At the DFT-PBEsol level, a (110) film of SnSeS (~8 Å thick ({100} of the parent cubic lattice), outermost S replaced by O) shows a calculated direct gap E$_g$,dir of 0.628 eV.
At the r2SCAN+D3(BJ) level, a sheet of orthorhombic GaTeCl [Pnnm, #58] (1-layer-thick film) shows a calculated direct gap E$_g$,dir of 2.896 eV.
According to RPBE, the (11-20) surface of InGaNAs [P3m1] (3.6 Å film) has a calculated direct gap E$_g$,dir of 1.444 eV.
At the LDA (VWN) level, a sheet of tetragonal Pb$_3$CdO$_4$ [P4mm, #99] (2L) shows a calculated direct gap E$_g$,dir of 1.544 eV.